First-principles data

Calculations on the Ag_i defect in GaN (Q = +2, S = 1/2, point group ~Cs) with r2SCAN on HSE06 geometries yield a net spin on all the Ag atoms of 0.12 electrons, a net spin on all the Ga atoms of -0.01 electrons and a net spin on all the N atoms of 0.89 electrons.

Calculations on Ag on Al's site in α-Al2O3 (R-3c) (charge 0, spin 1, about C3 symmetry) with DD-PBE0 on HSE06 geometries yield a net spin on all the Ag atoms of 0.88 electrons, a net spin on all the Al atoms of -0.01 electrons and a net spin on all the O atoms of 1.14 electrons.

With HSE, we obtain for the H_i-Ag_Si associate in Si (defect charge 0, total spin 1, approximate point group C3v) (remark: not fully relaxed) a net spin on all the Ag atoms of 0.26 electrons, a net spin on all the H atoms of 0.04 electrons and a net spin on all the Si atoms of 1.70 electrons.

Calculations on Ag on Si's site in 3C-SiC (F-43m) (3C polytype, charge -2, spin 1/2, about C3v symmetry) with r2SCAN on HSE06 geometries yield a net spin on all the Ag atoms of 0.18 electrons, a net spin on all the C atoms of 0.76 electrons and a net spin on all the Si atoms of 0.06 electrons.

Calculations on the Na_Zn-Ag_Zn associate in ZnO (charge q = 0, electron spin 1, symmetry ≈ Cs) with DD-PBE0 on HSE06 geometries yield a net spin on all the Ag atoms of 0.60 electrons, a net spin on all the Na atoms of 0.00 electrons, a net spin on all the O atoms of 1.35 electrons and a net spin on all the Zn atoms of 0.05 electrons.

Calculations on Ag on Ga's site in zinc-blende GaAs (F-43m) (charge -1, spin 1/2, about C1 symmetry) with PBEsol on HSE06 geometries (remark: sensitive to the k-mesh) yield a net spin on all the Ag atoms of 0.11 electrons, a net spin on all the As atoms of 0.74 electrons and a net spin on all the Ga atoms of 0.15 electrons.